YLuB2 (space group P-1, no. 2); WC (remark: doubtful: it includes the strain energy of another functional's geometry); energy of mixing from YB and LuB in the Cmcm structure: 6.056 meV/atom